Sn4SbAs2 (Ama2, no. 40)
functional: PET-OMat-S (machine-learned potential)
isotropic aggregate V_S: 0.986 km s⁻¹
Debye characteristic temperature from elastic data: 105.1 K

Ca2PdIrIn (Pnma)
functional: PET-OMat-S (machine-learned potential)
isotropic aggregate V_S: 1.984 km s⁻¹
Debye characteristic temperature from elastic data: 233.0 K

HfZrSn2As2 (I-4m2, no. 119)
functional: SevenNet-l3i5 (machine-learned potential)
isotropic aggregate V_S: 1.825 km s⁻¹
Debye characteristic temperature from elastic data: 222.1 K

ZrPt6Ag (Cmmm, no. 65), Cmmm order
functional: EAM (force field)
isotropic aggregate V_S: 1.308 km s⁻¹
Debye characteristic temperature from elastic data: 175.2 K